Calculations on In2AlSb3 (space group No. 156) with r²SCAN yield an average volume per atom of 33.2 A^3/atom.